Computed values

NaTaO3 perovskite, single-domain P21/m film, (001) orientation, biaxial strain of +1%, a ≤ b in pseudocubic notation, fixed cell at 0 K | PBEsol (remark: the same calculation in r2SCAN+rVV10 missed its lab check; the soft mode is very sensitive to the pseudopotentials) | secant permittivity along the film normal between ±1 MV/cm 116 | out-of-plane ΔP at 1 MV/cm 10.16 μC/cm2 | stored energy density U (E = 1 MV/cm, out of plane) 4.67 J/cm³